Task: estimate the r2SCAN+U result for Fe$_{2}$CdAsO$_{4}$ in C2/c, No. 15.
Answer: n(As 4p) per atom summed over filled states 2.1, centre of gravity of the occupied As 4p states with respect to the top of the valence band -4.53 eV, n(O 2p) per atom summed over filled states 5.1 and centre of gravity of the occupied O 2p states with respect to the top of the valence band -4.64 eV

Q: What does r2SCAN give for IrCr$_{2}$B$_{2}$ in Immm, No. 71?
A: The Im ε$_{inter}$ at ħω = 0.5 eV is 49, the Im ε$_{inter}$ at ħω = 0.75 eV is 35, the Im ε$_{inter}$ at ħω = 1 eV is 41, the Im ε$_{inter}$ at ħω = 1.25 eV is 30, the Im ε$_{inter}$ at ħω = 1.5 eV is 23 and the Im ε$_{inter}$ at ħω = 2 eV is 24.

Task: estimate the r2SCAN+rVV10 shifted to the HSE06 gap result for CsLiCeBr6 in P-31c.
Answer: long-wavelength refractive index 1.80, ε$_{∞}$ 3.26, RI at 589 nm 1.92, Δn(λ → ∞) 0.028, birefringence at a wavelength of 589 nm 0.048 and E$_{onset}$ (direct absorption, α = 1/μm) 2.84 eV

Q: What does r2SCAN give for Sr3PtAu in Cmmm?
A: The hyperbolic bandwidth is 0.00 eV and the average imaginary part of the interband relative permittivity (800–2500 nm) is 27.